SnPbS2 in R-3m, No. 166, under biaxial strain of +0.5% in the (11-20) plane by PBEsol => energy relative to the unstrained cell 0.385 meV/atom, mean in-plane stress, positive in tension 0.550 GPa